{"compound": "cubic Sc2OsIr", "space_group": "Fm-3m", "method": "r2SCAN meta-GGA", "volume [Å³ per atom]": 16.4}
{"compound": "tetragonal TbRh2Si2", "space_group": "I4/mmm", "method": "r2SCAN meta-GGA", "remark": "4f levels left out", "calculated band gap [eV]": 0.00}
{"compound": "tetragonal BaTm2NiO5", "space_group": "P4/mbm", "system": "(201) facet, spin polarization neglected", "method": "r2SCAN meta-GGA", "surface energy [J/m²]": 1.70}
{"compound": "orthorhombic Cd4Te3S", "space_group": "Pmm2", "method": "r²SCAN+rVV10", "formation energy [eV per atom]": -0.56}